Calculated properties

## InGaAl₄Sb₆ (P1), neutral v_Al center (site 4 of 4), 24-site supercell, all Δμ = 0 relative to the elemental phases
PBEsol results
remark: doubtful
formation energy: 2.22 eV

## RuIr3 (Pm-3m), neutral B interstitial, 32-atom cell, Ru-rich
PBEsol results
remark: doubtful
formation energy: 0.85 eV

## Na₃Ba₃PBi₂ (P31m), neutral Fᵢ center, 27-site supercell, all Δμ = 0 relative to the elemental phases
PBEsol results
formation energy: -4.07 eV

## Cu₂ZnSnS₄ (copper zinc tin sulphide) (P4̄2c), neutral v_Sn center, 32-site supercell, all Δμ = 0 relative to the elemental phases
r2SCAN results
formation energy: 3.37 eV

## Y₂PtNi₃Si₄ (P4̄m2), neutral v_Y center, 30-site supercell, all Δμ = 0 relative to the elemental phases
r2SCAN results
formation energy: 4.78 eV

## ZrIn₂Al (I4/mmm), neutral Alᵢ center, 36-site supercell, all Δμ = 0 relative to the elemental phases
PBEsol results
remark: doubtful
formation energy: 1.91 eV

## Ca₂LaTaN₄ (Pmn2₁), neutral v_N center (site 2 of 3), 32-site supercell, all Δμ = 0 relative to the elemental phases
PBEsol results
formation energy: 3.71 eV

## MgLa₇ (Fm3̄m), neutral v_Mg center, 32-atom host supercell, Mg-rich regime
r2SCAN results
formation energy: 1.86 eV

## CaMn₂NAs (Cmcm), neutral As_N center, 30-site supercell, all Δμ = 0 relative to the elemental phases
r²SCAN+rVV10 results
remark: doubtful: it includes the strain energy of another functional's geometry
formation energy: 1.34 eV

## Ca₃AsP₂ (P6̄2m), neutral Nᵢ center, 36-site supercell, all Δμ = 0 relative to the elemental phases
optPBE-vdW results
remark: doubtful: it includes the strain energy of another functional's geometry
formation energy: 0.27 eV

## Ge₃Si₈C (Cm), neutral v_Ge center (next to 1 C), 36-site supercell, all Δμ = 0 relative to the elemental phases
PBEsol results
formation energy: 0.95 eV

## Pt₃Ni₅ (Cmmm), neutral v_Pt center (next to 10 Ni and 2 Pt), 32-atom host supercell, Pt-rich regime
r²SCAN+rVV10 results
remark: doubtful: it includes the strain energy of another functional's geometry
formation energy: 2.04 eV

## KAcCl₄ (P4/mmm), neutral Hᵢ center, 24-site supercell, all Δμ = 0 relative to the elemental phases
PBEsol results
formation energy: 2.22 eV

## Ca2Pt4ZnSn3 (P-4m2), neutral Zn interstitial, 30-atom cell, from the pure elements
HSE06 results
remark: doubtful: it includes the strain energy of another functional's geometry
formation energy: 1.07 eV

## Ag2HgI4 (I-4), neutral I vacancy, 35-atom cell, from the pure elements
PBEsol results
formation energy: 2.09 eV

## Cd2HgSeTe2 (P3m1), neutral Hg-on-Cd antisite (next to 4 Te), 36-atom cell, from the pure elements
r²SCAN+D3(BJ)+SOC results
remark: doubtful: it includes the strain energy of another functional's geometry
formation energy: 0.63 eV

## CaIn₂Bi (P4/mmm), neutral Caᵢ center, 32-site supercell, all Δμ = 0 relative to the elemental phases
HSE06 results
remark: doubtful: it includes the strain energy of another functional's geometry
formation energy: 0.47 eV

## cubic LaMn₇O₁₂, neutral v_Mn center (4-fold site), 40-site supercell, all Δμ = 0 relative to the elemental phases
HSE06 results
remark: doubtful: it includes the strain energy of another functional's geometry
formation energy: 5.07 eV

## ordered Hf₀.₂₅Zr₀.₅Ti₀.₂₅S₂ (Cm), neutral v_S center (site 6 of 8), 24-site supercell, all Δμ = 0 relative to the elemental phases
rVV10 results
formation energy: 3.83 eV

## La₂PtZn₃Ga₄ (P4̄m2), neutral v_Zn center (5-fold site), 40-site supercell, all Δμ = 0 relative to the elemental phases
optPBE-vdW results
remark: doubtful: it includes the strain energy of another functional's geometry
formation energy: 0.93 eV

## Mg₃CdZn₂S₆ (R3m), neutral v_Zn center (site 2 of 2), 48-site supercell, all Δμ = 0 relative to the elemental phases
r²SCAN+rVV10 results
remark: doubtful: it includes the strain energy of another functional's geometry
formation energy: 4.60 eV

## Ru4Rh3 (P63/m), neutral Rh-on-Ru antisite (next to 5 Rh and 7 Ru), 28-atom cell, Ru-rich
HSE06 results
remark: doubtful: it includes the strain energy of another functional's geometry
formation energy: 0.10 eV

## AlB₃N₄ (P4̄3m), neutral v_Al center, 64-site supercell, all Δμ = 0 relative to the elemental phases
r2SCAN results
formation energy: 6.49 eV

## Sc₂IrPd₃Si₄ (P4̄m2), neutral v_Si center (site 2 of 3), 40-site supercell, all Δμ = 0 relative to the elemental phases
r²SCAN+SOC results
remark: doubtful: it includes the strain energy of another functional's geometry
formation energy: 1.08 eV

## Zr2TiIn (P4/mmm), neutral Ti vacancy, 32-atom cell, from the pure elements
SevenNet-0 (machine-learned potential) results
formation energy: 1.08 eV

## CsKPdH₄ (I4̄m2), neutral Hᵢ center, 56-site supercell, all Δμ = 0 relative to the elemental phases
AM05 results
remark: doubtful: it includes the strain energy of another functional's geometry
formation energy: 0.79 eV

## Tl₂ZnSiTe₄ (I4̄2m), neutral v_Tl center, 32-site supercell, all Δμ = 0 relative to the elemental phases
r²SCAN+SOC results
formation energy: 1.08 eV

## ordered W₀.₅Mo₀.₅SSe₀.₅Te₀.₅ (P3m1), neutral v_Mo center (next to 6 Te), 36-site supercell, all Δμ = 0 relative to the elemental phases
LDA results
remark: doubtful: it includes the strain energy of another functional's geometry
formation energy: 2.64 eV

## Hf2Zr2Al3 (Cmmm), neutral Al vacancy, 28-atom cell, from the pure elements
N12 results
remark: doubtful: it includes the strain energy of another functional's geometry
formation energy: 3.08 eV

## Ag₂Cu₃NiSn₂ (Pmm2), neutral Cu_Sn center (site 1 of 2), 32-site supercell, all Δμ = 0 relative to the elemental phases
r2SCAN results
formation energy: 0.47 eV

## AuBiAs (P2₁3), neutral Au_Bi center, 24-site supercell, all Δμ = 0 relative to the elemental phases
PBEsol+D3(BJ) results
remark: doubtful: it includes the strain energy of another functional's geometry
formation energy: 1.51 eV

## InB₅N₄As₂ (Cm), neutral v_B center (site 2 of 5), 36-site supercell, all Δμ = 0 relative to the elemental phases
PBEsol results
remark: doubtful: this method may have relaxed the cell to another structure than the given one
formation energy: -0.82 eV